First-principles data

- hexagonal La2O3 [P-3m1], Y on La's site next to Y on La's site, charge -1, spin 1/2, about C1 symmetry: HSE (remark: the defect's images may have set the spin's place) integrated spin density summed over all La sites 0.47 electrons, integrated spin density summed over all O sites 0.48 electrons, integrated spin density summed over all Y sites 0.05 electrons
- O4 Si1 Zr1 [No. 141], N(O)-La(Zr), charge 0, spin 1, about Cs symmetry: HSE (remark: the ground state is unsure) integrated spin density summed over all La sites 0.02 electrons, integrated spin density summed over all N sites 1.70 electrons, integrated spin density summed over all O sites 0.30 electrons, integrated spin density summed over all Si sites 0.00 electrons, integrated spin density summed over all Zr sites -0.02 electrons